First-principles data

Formula; Symmetry; Case; Theory; Remark; Result
MoReTe4; -; sheet; r2SCAN; -; density of states within about 0.2 eV of the Fermi level 0.334 states/eV per atom
titanium(IV) selenide; -; sheet, biaxial strain ε∥ = +1.5%; PBEsol; -; "density of states within about 0.2 eV of the Fermi level 0.276 states/eV per atom; energy relative to the unstrained cell 3.327 meV/atom; mean in-plane stress, positive in tension 1.004 N/m"
SrFeSO2; P4/mmm; -; r2SCAN; -; "density of states within about 0.2 eV of the Fermi level 0.236 states/eV per atom; spin polarisation near the Fermi level -9.62 %; largest spin moment on one atom 3.183 μB"
iron monoselenide; -; sheet; LDA; doubtful; density of states within about 0.2 eV of the Fermi level 0.683 states/eV per atom
MoNiSi; F-43m; -; PBE; -; "density of states within about 0.2 eV of the Fermi level 0.911 states/eV per atom; mean Fermi velocity 1.975 10⁵ m/s; spin polarisation near the Fermi level 25.25 %; largest spin moment on one atom 1.114 μB"
InGaSbAs; R3m; -; r2SCAN; -; density of states within about 0.2 eV of the Fermi level 0.072 states/eV per atom
Ti4InAlC2; P-6m2; biaxially strained by -1.5% in the (0001) plane; PBE; -; "density of states within about 0.2 eV of the Fermi level 0.333 states/eV per atom; energy relative to the unstrained cell 7.408 meV/atom; mean in-plane stress, positive in tension -5.409 GPa"
BaAlSi; P-6m2; -1.5% biaxial strain in the (0001) plane, other dimensions held; r²SCAN+D3(BJ); -; "density of states within about 0.2 eV of the Fermi level 0.461 states/eV per atom; mean Fermi velocity 4.928 10⁵ m/s; energy relative to the unstrained cell 6.418 meV/atom; mean in-plane stress, positive in tension -2.570 GPa"
ZrHfN2; P4/mmm; -; LDA; -; "density of states within about 0.2 eV of the Fermi level 0.287 states/eV per atom; mean Fermi velocity 10.86 10⁵ m/s; shear modulus (Hill average) 174.1 GPa; Young's modulus (Hill average) 436.1 GPa; elastic constant C11 521.3 GPa; elastic constant C12 251.0 GPa"
CdGa2Sb2; Cmmm; on the lattice of CdGa2Bi2; PBE; -; density of states within about 0.2 eV of the Fermi level 0.483 states/eV per atom
AgCu2AuSn2; I4mm; -; WC; -; density of states within about 0.2 eV of the Fermi level 0.316 states/eV per atom
Hf3V2N5; R-3m; biaxially strained by +1% in the (0001) plane; LDA; -; density of states within about 0.2 eV of the Fermi level 0.501 states/eV per atom
TiIrPd2Si4; Pm; biaxially strained by -2% in the (001) plane; LDA; -; density of states within about 0.2 eV of the Fermi level 0.299 states/eV per atom
Zr3CN; R3m; -; PBEsol; -; "density of states within about 0.2 eV of the Fermi level 0.697 states/eV per atom; Drude plasma energy (mean over directions) 2.974 eV; Drude plasma energy (in the basal plane) 3.222 eV; Drude plasma energy (along c) 2.400 eV; resistivity times mean free path, ρλ (mean over directions) 15.42 10⁻¹⁶ Ω m²; resistivity times mean free path, ρλ (in the basal plane) 13.58 10⁻¹⁶ Ω m²"
GdCrGe3; P6_3/mmc; -; WC; -; "density of states within about 0.2 eV of the Fermi level 0.425 states/eV per atom; spin polarisation near the Fermi level -65.36 %; largest spin moment on one atom 6.804 μB"
Sn2Si3CGe4; R3m; under 2 GPa; rev-vdW-DF2; -; density of states within about 0.2 eV of the Fermi level 0.141 states/eV per atom
Ta4NbC5; R-3m; -1% uniaxial deformation along [0001]; TPSS; -; density of states within about 0.2 eV of the Fermi level 0.350 states/eV per atom
sederholmite (nickel monoselenide); -; under 2.5 GPa; SCAN; -; "density of states within about 0.2 eV of the Fermi level 0.609 states/eV per atom; mean Fermi velocity 4.268 10⁵ m/s"
B2 TiCu; Pm-3m; started as CsCl type; PBE; doubtful; "density of states within about 0.2 eV of the Fermi level 0.758 states/eV per atom; spin polarisation near the Fermi level -7.15 %"
Co2Cu3; R-3m; -; revTPSS; -; "density of states within about 0.2 eV of the Fermi level 0.481 states/eV per atom; spin polarisation near the Fermi level -36.35 %; largest spin moment on one atom 1.630 μB"
MnSTe; P-6m2; -; LDA (VWN); -; "density of states within about 0.2 eV of the Fermi level 0.653 states/eV per atom; spin polarisation near the Fermi level 71.43 %; largest spin moment on one atom 1.614 μB"
InB3N3As; Pmm2; -; LDA; -; density of states within about 0.2 eV of the Fermi level 0.198 states/eV per atom
TeSbBr; P-6m2; -; LDA; -; density of states within about 0.2 eV of the Fermi level 0.672 states/eV per atom
ZrTa3AlC5; R3m; -; PBEsol; -; density of states within about 0.2 eV of the Fermi level 0.221 states/eV per atom